Computed values

crystal  space group  system  method  remark  result
CrCo2PtN  P4/mmm  -  DFT (r2SCAN)  -  electronic density of states near the Fermi level (within about 0.2 eV) 0.736 states/eV per atom; spin polarization around the Fermi energy -12.89 %; largest local magnetic moment (spin contribution) 2.712 μ_B
PdCu₂Cd₂  R3̄m, no. 166  -  r2SCAN+D3(BJ)  -  electronic density of states near the Fermi level (within about 0.2 eV) 0.287 states/eV per atom
Rh₂NiCuAl₄  Amm2, no. 38  -  DFT (LDA)  -  electronic density of states near the Fermi level (within about 0.2 eV) 0.384 states/eV per atom
Sr₂RuAlO₆  Fm3̄m, no. 225  biaxially strained by +2% in the (001) plane  PBEsol+SOC  not the ground state  electronic density of states near the Fermi level (within about 0.2 eV) 0.288 states/eV per atom; largest local magnetic moment (spin contribution) 1.599 μ_B; maximum magnitude of the site-projected orbital moment 0.038 μ_B
PtCu2Al3  P4/mmm  -  DFT-PBEsol  -  electronic density of states near the Fermi level (within about 0.2 eV) 0.247 states/eV per atom
NaUO₄  R3̄m, no. 166  -  DFT-PBEsol  -  electronic density of states near the Fermi level (within about 0.2 eV) 0.393 states/eV per atom
HfAuSi₂  P4/nmm, no. 129  -  MS0  -  electronic density of states near the Fermi level (within about 0.2 eV) 0.388 states/eV per atom
AgPtCuAl5  P4mm  +1.5% uniaxial strain along [001]  hybrid DFT (HSE06)  -  electronic density of states near the Fermi level (within about 0.2 eV) 0.256 states/eV per atom
Ti₂FeCu  P4/mmm, no. 123  -  PBEsol+SOC  -  electronic density of states near the Fermi level (within about 0.2 eV) 1.006 states/eV per atom
Y₃Si₇  Cmmm, no. 65  -  DFT-PBEsol  -  electronic density of states near the Fermi level (within about 0.2 eV) 0.332 states/eV per atom
anti-CdI2-type CTa₂  -  at 5 gigapascals  DFT (r2SCAN)  -  electronic density of states near the Fermi level (within about 0.2 eV) 0.221 states/eV per atom; ⟨v_F⟩ 5.031 10⁵ m/s
Cr₂Ir  Fd3̄m, no. 227  biaxially strained by +0.5% in the (001) plane  hybrid DFT (HSE06)  -  electronic density of states near the Fermi level (within about 0.2 eV) 0.475 states/eV per atom; ΔE vs. the undeformed cell 0.938 meV per atom; mean in-plane stress (negative in compression) 2.518 GPa
TiAl₅TaMn₂  Cm, no. 8  -  DFT (LDA)  -  electronic density of states near the Fermi level (within about 0.2 eV) 0.704 states/eV per atom
NiMo5  Cmmm  -  GAM  -  electronic density of states near the Fermi level (within about 0.2 eV) 1.291 states/eV per atom
ZrRu₃N₄  Cmmm, no. 65  at 3 gigapascals  TPSS  -  electronic density of states near the Fermi level (within about 0.2 eV) 0.899 states/eV per atom
barium ruthenate (BaRuO₃)  P6₃mc, no. 186  biaxially strained by +3% in the (101̄0) plane, cell otherwise fixed  SOGGA  -  electronic density of states near the Fermi level (within about 0.2 eV) 0.656 states/eV per atom
B5NAs4  R3m  -  GFN1-xTB (tight binding)  -  electronic density of states near the Fermi level (within about 0.2 eV) 0.030 states/eV per atom
Ti₅WC₂  Pm, no. 6  -  rMS-RPBEl  -  electronic density of states near the Fermi level (within about 0.2 eV) 0.715 states/eV per atom
VFeIr2  Pmmm  -  DFT-PBEsol  -  electronic density of states near the Fermi level (within about 0.2 eV) 1.050 states/eV per atom; ⟨v_F⟩ 3.421 10⁵ m/s; spin polarization around the Fermi energy -0.24 %; G_H 144.1 GPa; Young's modulus E in the Hill approximation 366.8 GPa; largest local magnetic moment (spin contribution) 2.195 μ_B
TiW₂Ge₂  P4/mbm, no. 127  -  TM  -  electronic density of states near the Fermi level (within about 0.2 eV) 0.671 states/eV per atom
In₅Sn₃  P4/mmm, no. 123  -  DFT-PBEsol  doubtful  electronic density of states near the Fermi level (within about 0.2 eV) 0.427 states/eV per atom
MnAu₃Ga  P2₁/m, no. 11  -  HISS  -  electronic density of states near the Fermi level (within about 0.2 eV) 0.215 states/eV per atom; spin polarization around the Fermi energy -5.63 %; largest local magnetic moment (spin contribution) 4.554 μ_B
PbIn₂O₄  R3̄m, no. 166  -  rev-vdW-DF2  -  electronic density of states near the Fermi level (within about 0.2 eV) 0.150 states/eV per atom
Ta₃Cr₄  I4/mmm, no. 139  -  MVS  -  electronic density of states near the Fermi level (within about 0.2 eV) 0.856 states/eV per atom